DFT results

At the r2SCAN+rVV10 level, hexagonal MoSe2 (0001)/trigonal GeO2 (10-10) shows a work of separation of 0.268 J/m².
According to r2SCAN+rVV10, Rh (111) on a rock salt-type CaO (001) substrate (remark: this method failed a lab check: a work of adhesion's change between two substrates) has a work of separation of 1.17 J/m², a work of adhesion (at most twice the metal's surface energy) of 1.17 J/m² and a contact angle of 124 degrees.
At the r2SCAN+rVV10 level, cubic AlSb (110)/cubic SrTiO3 (110), coincidence cell 2 shows a work of separation of 1.07 J/m², a shortest distance across of 1.74 Å and an interface dipole of 0.378 eV.
According to r2SCAN+rVV10, Im-3m Na(110) on P63/mmc Ta4AlC3(0001) has a work of separation of 1.43 J/m², a shortest distance across of 3.11 Å and a contact potential of -1.97 eV.
At the r2SCAN+rVV10 level, P4/nmm BiOCl(001) on I-4 Cu2ZnSnS4(100) shows a work of separation of 0.220 J/m².
According to r2SCAN+rVV10, α-Al (110)/cubic MgAg (110) has a work of separation of 1.80 J/m², a shortest distance across of 2.65 Å and a contact potential of 0.0856 eV.
At the r2SCAN+rVV10 level, zircon-type CaCrO4 (100)/triclinic Te3SeO8 (001) shows a work of separation of 0.380 J/m², a shortest distance across of 2.45 Å and an interface dipole of 0.944 eV.
According to r2SCAN+rVV10, orthorhombic Cu3Sn (100)/cubic CoSi2 (111) has a work of separation of 2.39 J/m², a shortest distance across of 2.28 Å and a contact potential of -0.510 eV.
According to r2SCAN+rVV10, trigonal BaZnO2 (10-10)/trigonal HfSe2 (0001) has a work of separation of 0.378 J/m², a shortest distance across of 2.62 Å and an interface dipole of 0.0724 eV.
According to r2SCAN+rVV10, H-phase Ti2AlN (10-10)/rutile-type RuO2 (100) has a work of separation of 4.19 J/m², a shortest distance across of 1.90 Å and a contact potential of -1.76 eV.
According to r2SCAN+rVV10, rhombohedral MgPSe3 (0001)/monoclinic V2O5 (001) has a work of separation of 0.212 J/m², a shortest distance across of 3.15 Å and an interface dipole of -1.17 eV.
According to r2SCAN+rVV10, orthorhombic YCuS2 (100)/cubic RbF (100) has a work of separation of 0.554 J/m², a shortest distance across of 2.12 Å and an interface dipole of 3.02 eV.
At the r2SCAN+rVV10 level, cubic LuRh2 (110)/tetragonal Hf5Te4 (100) shows a work of separation of 3.03 J/m², a shortest distance across of 2.46 Å and a contact potential of 0.898 eV.
At the r2SCAN+rVV10 level, wurtzite-derived Mg2PN3 (100)/tetragonal SnO2 (101) shows a work of separation of 2.57 J/m², a shortest distance across of 1.90 Å and an interface dipole of -3.07 eV.
At the r2SCAN+rVV10 level, cubic ZnAl2O4 (110)/trigonal Si3N4 (10-10) shows a work of separation of 3.54 J/m², a shortest distance across of 1.58 Å and an interface dipole of -0.808 eV.
According to r2SCAN+rVV10, NaCl-type InTe (111)/rhombohedral Bi2Te2Se (0001), coincidence cell 2 (remark: this method failed a lab check: work of separation) has a work of separation of 0.313 J/m².
According to r2SCAN+rVV10, Tl (0001) on a rock salt-type CaO (001) substrate (remark: this method failed a lab check: a work of adhesion's change between two substrates) has a work of separation of 0.510 J/m², a work of adhesion (at most twice the metal's surface energy) of 0.512 J/m² and a contact angle of 84.7 degrees.
According to r2SCAN+rVV10, α-Zn2SiO4 (21-31)/hexagonal CdSe (10-10) has a work of separation of 0.821 J/m², a shortest distance across of 2.11 Å and an interface dipole of 0.343 eV.
At the r2SCAN+rVV10 level, cubic RuAl (100)/orthorhombic PbCl2 (101), coincidence cell 2 (remark: this method failed a lab check: work of separation) shows a work of separation of 1.62 J/m².
At the r2SCAN+rVV10 level, F-43m NiMnSb(110) on Pm-3m LuMg(110), fit 3 shows a work of separation of 2.56 J/m², a shortest distance across of 2.52 Å and a contact potential of 0.596 eV.
According to r2SCAN+rVV10, R-3m MoB2(01-12) on Pm-3n Nb3Pt(111) has a work of separation of 5.11 J/m², a shortest distance across of 2.28 Å and a contact potential of 0.402 eV.
According to r2SCAN+rVV10, D0a Cu3Al (021)/hexagonal YSi2 (10-11) has a work of separation of 2.23 J/m², a shortest distance across of 2.24 Å and a contact potential of 0.629 eV.
According to r2SCAN+rVV10, hexagonal VP (10-10)/hexagonal Ru (10-10) has a work of separation of 4.30 J/m², a shortest distance across of 2.21 Å and a contact potential of 0.0130 eV.
At the r2SCAN+rVV10 level, cubic InAs (110)/cubic Bi4Si3O12 (110) shows a work of separation of 0.445 J/m², a shortest distance across of 2.08 Å and an interface dipole of 0.429 eV.